{"formula": "gas-phase dissociative ionization e⁻ + GaF3(OMe2) → GaF2(OMe2) + F⁺ + 2 e⁻", "xc": "B2GP-PLYP-D3(BJ)//ωB97X-D3(BJ)", "remark": "not checked against measurements", "thermochemical threshold energy at 0 K [eV]": 22.98}